Simulation summary

| crystal | symmetry | system | theory | remark | result |
|---|---|---|---|---|---|
| O<sub>2</sub>PbSn | #99 | (001) biaxial strain, ε<sub>∥</sub> = +3.6%, ε<sub>⊥</sub> = 0 | DFT (LDA) | - | strain energy E<sub>s</sub> 23.27 meV atom⁻¹; mean biaxial stress (tension positive) 5.638 GPa |
| ordered ZnS<sub>0.5</sub>Se<sub>0.5</sub> | #156 | under biaxial strain of +3% in the (0001) plane | rVV10 | - | strain energy E<sub>s</sub> 15.22 meV atom⁻¹; mean biaxial stress (tension positive) 3.575 GPa |
| HfMn<sub>2</sub>O<sub>9</sub>Sr<sub>3</sub> | #99 | under biaxial strain of -0.75% in the (001) plane | PET-OMat-S (machine-learned potential) | doubtful | strain energy E<sub>s</sub> 1.379 meV atom⁻¹; mean biaxial stress (tension positive) -2.364 GPa |
| ordered Ge<sub>0.75</sub>Si<sub>0.25</sub> | #12 | under biaxial strain of +0.8% in the (100) plane | PET-OMAD-S (machine-learned potential) | - | strain energy E<sub>s</sub> 1.376 meV atom⁻¹; mean biaxial stress (tension positive) 1.233 GPa |
| Cd<sub>2</sub>S<sub>3</sub>SeZn<sub>2</sub> | #156 | under biaxial strain of +1.5% in the (0001) plane | DFT-PBEsol | - | strain energy E<sub>s</sub> 3.410 meV atom⁻¹; mean biaxial stress (tension positive) 1.585 GPa |
| α-silicon nitride | #159 | +1.2% [0001] uniaxial strain | GFN1-xTB (tight binding) | - | strain energy E<sub>s</sub> 1.446 meV atom⁻¹; uniaxial stress (tension positive) 3.294 GPa |
| cubic perovskite lithium barium fluoride | - | +4.5% [110]/[001] shear strain | MS2 | - | strain energy E<sub>s</sub> 3.373 meV atom⁻¹; τ 2.301 GPa |
| cuprous aluminum chloride (CuAlCl<sub>4</sub>) | #10 | +1.2% [100] uniaxial strain | PBE+D3(BJ) | - | strain energy E<sub>s</sub> 0.103 meV atom⁻¹; uniaxial stress (tension positive) 0.288 GPa |
| ordered MoS<sub>1.5</sub>Se<sub>0.5</sub> | - | 2D form, in-plane strain: -1%, biaxial | Stillinger-Weber (force field) | - | strain energy E<sub>s</sub> 2.411 meV atom⁻¹; mean in-plane 2D stress (positive = tensile) -1.369 N/m |
| NbMo2S3Se3 | - | sheet, +1% biaxial strain in its plane | CHGNet 0.3.0 (machine-learned potential) | - | strain energy E<sub>s</sub> 2.308 meV atom⁻¹; mean in-plane 2D stress (positive = tensile) 1.096 N/m |
| GaAl3AsSb3 | Cm | +2% biaxial strain in the (100) plane, other dimensions held | DFT-PBEsol | - | strain energy E<sub>s</sub> 8.937 meV atom⁻¹; mean biaxial stress (tension positive) 2.530 GPa |
| Co<sub>7</sub>Mo<sub>3</sub>Nb<sub>2</sub>W | #160 | under biaxial strain of +1.5% in the (11-20) plane | DFT-r2SCAN | doubtful | strain energy E<sub>s</sub> 6.996 meV atom⁻¹; mean biaxial stress (tension positive) 5.377 GPa |
| CoIn<sub>3</sub> | #136 | (001) biaxial strain, ε<sub>∥</sub> = +1.5%, ε<sub>⊥</sub> = 0 | PET-OMAD-S (machine-learned potential) | - | strain energy E<sub>s</sub> 5.290 meV atom⁻¹; mean biaxial stress (tension positive) 2.717 GPa |
| Cd<sub>2</sub>STe<sub>2</sub>Zn | #44 | under biaxial strain of -2% in the (001) plane | Stillinger-Weber (force field) | - | strain energy E<sub>s</sub> 4.788 meV atom⁻¹; mean biaxial stress (tension positive) -1.359 GPa |
| Ruddlesden–Popper La<sub>2</sub>Li<sub>2</sub>O<sub>10</sub>Ti<sub>3</sub> | - | under biaxial strain of +1% in the (110) plane | PET-OMat-S (machine-learned potential) | - | strain energy E<sub>s</sub> 1.695 meV atom⁻¹; mean biaxial stress (tension positive) 2.255 GPa |
| C<sub>2</sub>Si | #156 | under biaxial strain of -2.4% in the (0001) plane | non-SCC DFTB (tight binding) | - | strain energy E<sub>s</sub> 21.87 meV atom⁻¹; mean biaxial stress (tension positive) -16.58 GPa |
| BaO<sub>2</sub>Sn | #99 | under biaxial strain of -1.5% in the (001) plane | DFT-r2SCAN | - | strain energy E<sub>s</sub> 1.935 meV atom⁻¹; mean biaxial stress (tension positive) -1.119 GPa |
| ordered Mg<sub>0.5</sub>Hg<sub>0.5</sub>Se | #160 | under biaxial strain of +1.6% in the (0001) plane | DFT-PBE | - | strain energy E<sub>s</sub> 3.661 meV atom⁻¹; mean biaxial stress (tension positive) 1.270 GPa |
| titanium orthosilicate (TiSiO<sub>4</sub>) | #109 | under biaxial strain of +0.75% in the (100) plane | MACE-MPA-0 (machine-learned potential) | - | strain energy E<sub>s</sub> 2.052 meV atom⁻¹; mean biaxial stress (tension positive) 4.637 GPa |
| Ti3VSi4 | Pmmm | -1.2% uniaxial strain along [100] | DFT-PBEsol | doubtful | strain energy E<sub>s</sub> 0.942 meV atom⁻¹ |
| Pt<sub>4</sub>SrZr | #216 | under biaxial strain of +1.5% in the (110) plane | PET-MAD-S 1.6 (machine-learned potential) | - | strain energy E<sub>s</sub> -0.596 meV atom⁻¹; mean biaxial stress (tension positive) 0.748 GPa |
| GeSbScTe<sub>4</sub> | #67 | (001) biaxial strain, ε<sub>∥</sub> = +1.6%, ε<sub>⊥</sub> = 0 | DFT (LDA) | - | strain energy E<sub>s</sub> 5.261 meV atom⁻¹; mean biaxial stress (tension positive) 1.667 GPa |
| LiOH | R3m | -1.5% uniaxial strain along [0001] | DFT-r2SCAN | - | strain energy E<sub>s</sub> 0.563 meV atom⁻¹; uniaxial stress (tension positive) -1.582 GPa |
| silver monoxide (AgO) | #131 | under biaxial strain of +1.6% in the (001) plane | PET-OMAD-S (machine-learned potential) | - | strain energy E<sub>s</sub> 1.932 meV atom⁻¹; mean biaxial stress (tension positive) 1.403 GPa |